Computed values

When atomic B on the Al/Ru-terminated RuAl(110) surface (1.3 B atoms/nm², most stable site) is calculated with rev-vdW-DF2, the z(B) − z(top atoms of clean surface) is 1.20 Å, the distance between B and the closest Ru atom is 1.95 Å and the Bader net atomic charge Q(B) is -0.17 e.